DFT results

Within HSE06 on r2SCAN geometries, a Ga atom (bonded to 4 O; 3.52 Å from the defect) at interstitial H (charge -1; as a hydroxyl; nearest metals Zn at 2.6 Å, In at 2.7 Å, Ga at 2.7 Å, Zn at 2.8 Å and Ga at 2.9 Å) in amorphous InGaZnO4 of low density (4.75 g/cm³) (remark: such values missed their lab check; a learned potential made the glass; metals trap two of the electrons, and in HSE06 such forms are almost never as stable as charge +1; includes a lasting rearrangement of the glass; the sign means little, as η is near 1) is found to have a ⁷¹Ga quadrupole coupling constant (C_Q) of -17.5 MHz.